Crystal	Space group	Case	Theory	Vacuum work function [eV]
tetragonal CaInAs	P4/nmm	(110) face, thickness t = 11.7 Å	WC	4.2